DFT results

When polar o-HfO2 with 3.12% of the cations replaced by Co and 1.56% of the O sites left vacant as compensation (mechanically free, single SQS configuration Hf31CoO63, uniform polarization flip, spacer layers turn polar and polar layers turn into spacers) is calculated with LDA (remark: not checked against measurements), the energy offset of the reversed-polarization state from the starting state, without dopant migration is 20.9 meV per formula unit and the spontaneous polarization Ps (half the switched charge along c) is 54.1 μC/cm².
When the P_Al defect in α-Al2O3 (charge -3, spin 1/2, about C1 symmetry, nucleus: O with 4 Al at 1.83 to 2.00 Å, 2.82 Å from the atom with the most spin) is calculated with HSE06 (remark: this charge is never the stable one), the ¹⁷O principal hyperfine coupling constant (smallest in magnitude) is -49.2 MHz, the intermediate-magnitude principal value of the ¹⁷O hyperfine tensor is -49.3 MHz, the largest-magnitude principal value of the ¹⁷O hyperfine tensor is -68.3 MHz and the core-polarization contribution to the ¹⁷O isotropic hyperfine coupling constant is 4.08 MHz.
When an isolated pair of neutral Rb and I atoms (lowest electronic state found, classical scattering by the repulsive part of the potential, by centre-of-mass energy) is calculated with scalar-relativistic MP2 (remark: not checked against measurements), the σMT(E = 100 eV) is 5.89 Å², the σMT(E = 300 eV) is 3.52 Å², the σMT(E = 1000 eV) is 1.88 Å² and the σMT(E = 3000 eV) is 0.984 Å².
We ran r2SCAN on r2SCAN+rVV10 geometries on a surface O atom (bonded to 2 Ru, and to Si of the adsorbate; 0.6 Å above the adsorbate-free surface's top heavy atom) beside reacted SiCl4 (split into Cl2Si (on O and Ru) and 2 × Cl (on Ru)) on Ru(0001), with a quarter layer of O in hcp hollows (2×2) (coverage 0.99 per nm²) (remark: other products may be lower) and found that its ground-state Bader charge of O is -1.31 e and its final-state partial charge on O from Bader analysis, including the charge of the core hole is -0.87 e.